Simulation summary

| Compound | Symmetry | Method | r2SCAN electronic dielectric constant |
|---|---|---|---|
| InSe3 | #1 | r²SCAN | 8.09 |
| HgZn4TeSe4 | #44 | r²SCAN | 7.69 |